| Formula | System | Theory | Remark | Result |
|---|---|---|---|---|
| amorphous Si3N4 with 4.3 NH2 and 4.3 NH per nm² | reaction N-H* + RuCp2 → N-Ru(C5H5)* + CpH (RuCp2 = bis(cyclopentadienyl)ruthenium) at a full inhibitor layer of butanal (bound by butanal → C4H8O*; 0.9 per nm²), 1.16 nm² cell, gas at 10 Pa | transition-state theory on HSE06-D3(BJ)//r²SCAN+rVV10 | not checked against measurements; its edge-sharing tetrahedra may be unusually reactive; one patch of a glass that a learned potential made; the slab has a lower form; with estimated vibrations | Arrhenius activation energy of the reaction from the adsorbed state (250 °C) 2.56 eV; log10 of the rate constant of the reaction from the adsorbed state in s⁻¹ (250 °C) -12.9; log10 of the reverse rate constant in s⁻¹ (250 °C) 7.4; Arrhenius activation energy of desorption of the gaseous product (250 °C) 0.97 eV; log10 of the rate constant of desorption of the gaseous product in s⁻¹ (250 °C) 9.0; log10 of the reaction probability per collision (250 °C) -20.7 |
| free pair of neutral magnesium and krypton atoms | lowest electronic state found, head-on collision, by centre-of-mass energy | scalar-relativistic LDA | not checked against measurements | distance of closest approach (at 1000 eV) 0.4811 Å; distance of closest approach (at 3000 eV) 0.3149 Å |